Crystal, Space group, Case, Functional, Remark, Result
Rh2 Y1 Zr1, No. 221, (111) surface, r²SCAN+rVV10, -, specific surface energy 1.8 J m-2
I1 La1 O3 Pb2, No. 51, (001) surface, "HSE06, with the vacuum from r²SCAN+rVV10", -, HSE06 ionisation potential (IP) for the lowest-energy facet 4.74 eV; electron affinity (EA) from the HSE06 hybrid functional 1.63 eV
Hf1 Pd2, No. 139, -, r2SCAN meta-GGA, -, density 12.87 g/cm3; energy relative to competing phases 9 meV per atom; cohesive energy 5.67 eV per atom; electronic DOS g(EF) 0.58 per eV per atom
Co3 Cu1 Sc2, No. 166, (11-23) surface, "learned potential, on a structure that it relaxed and DFT didn't", -, E_ads(N) from an ML potential on its own relaxed geometry without DFT relaxation -1.93 eV
Ag1 I1 Te2, No. 14, -, r²SCAN+rVV10, -, volume per atom 34 Å³/atom
Be1 F6 Pt1, No. 148, -, r2SCAN meta-GGA, -, electronic contribution to the dielectric constant from r2SCAN 3.09
"GaAs-based alloy (AlAs fraction: 35%, dopant: Ge, doping level: 10^17/cm³, growth temp.: 800 °C, anion share: 0)", -, -, r²SCAN, -, log₁₀ of the valence-band hole concentration in cm⁻³ 16.85; log₁₀ of the solute saturation concentration in cm⁻³ 19.91; supersaturation (μ − μ_sat) -0.978 eV
Sb in Ag at 440 °C and −1.5 GPa, -, -, PBEsol barriers and modes in the five-frequency model, positive pressure is hydrostatic tension, common logarithm of the diffusion constant of the solute in cm²/sec -13.86
Bi1 Cd2 Ga1 O6, No. 146, -, r2SCAN meta-GGA, -, density 7.79 g/cm3; energy relative to competing phases -3 meV per atom; cohesive energy 3.78 eV per atom
La2PTe, R-3m, (10-14) surface, DFT (PBE), -, specific surface energy 0.5 J m-2
anti-K2NiF4-type K4OBr2, -, -, r2SCAN meta-GGA, -, formation energy -1.6 eV per atom
Cr1 Li1 O4 V1, No. 74, -, r²SCAN+U, the magnetic order is undecided, total magnetic moment per atom 0.0 Bohr magnetons per atom
Ca2 Cd1 F6, No. 71, -, r2SCAN meta-GGA, -, formation energy -3.7 eV per atom
Cd2(PO4)(OH), P-1, "gap: HSE06, wavelength: 589, thickness: 500", "an independent-particle absorption spectrum (r²SCAN+rVV10, shifted to HSE06's gap)", -, calculated optical absorption edge minus bandgap 0.71 eV; difference in optical absorption threshold between polarizations 0.55 eV; α at λ = 589 nm 0.00 per μm; photovoltaic efficiency limit for an absorber thickness of 500 nm 0.0 %; 589 nm refractive index 1.72; 589 nm birefringence 0.040
Ag1 Ta1 Te3, No. 63, -, r²SCAN+rVV10, -, density 8.68 g/cm3; cohesive energy 4.06 eV per atom; electronic DOS g(EF) 0.109 per eV per atom
RbBe2F5, P321, -, r2SCAN meta-GGA, -, formation energy -3.4 eV per atom
NaCaP, F-43m, (110) surface, r²SCAN+rVV10, -, specific surface energy 0.8 J m-2
LiMg2AlO4, Cmmm, -, r2SCAN meta-GGA, -, total magnetic moment per atom 0.0 Bohr magnetons per atom
KGeBr3, R3c, -, r²SCAN+rVV10, -, volume per atom 34 Å³/atom
GdSCl, Pmmn, -, r²SCAN+rVV10, -, calculated smallest direct gap 3.09 eV
F1 O1 Tl1, No. 59, -, r²SCAN+rVV10, -, total magnetic moment per atom 0.0 Bohr magnetons per atom
Cs2 I4 Zn1, No. 11, -, r²SCAN+rVV10, -, total magnetic moment per atom 0.0 Bohr magnetons per atom
"P in Si(001) (strain −2%, Δμ_Te = −0.35 eV)", -, -, LDA, -, surface energy per unit area 0.685 J m-2; mean value of the surface stress -1.17 N/m; distance to the nearest phase transition 0.65 eV; energy of the segregated relative to the unsegregated state -0.144 eV
UN2, Fm-3m, -, r²SCAN+rVV10, -, formation energy -1.6 eV per atom